First-principles data

rutile GeO2 [P42/mnm] by GGA-PBEsol (remark: doubtful) -> ΔE (vs. P3221 phase) -84.75 meV atom⁻¹
rock-salt HgTe [Fm-3m] by WC (remark: doubtful: it includes the strain energy of another functional's geometry) -> ΔE (vs. P3221 phase) 26.31 meV atom⁻¹
low cristobalite (SiO2) by non-SCC DFTB (tight binding) -> ΔE (vs. P3221 phase) 1.77 meV atom⁻¹
Se [C2/m, No. 12] by LDA (remark: doubtful: it includes the strain energy of another functional's geometry) -> ΔE (vs. P3221 phase) 73.99 meV atom⁻¹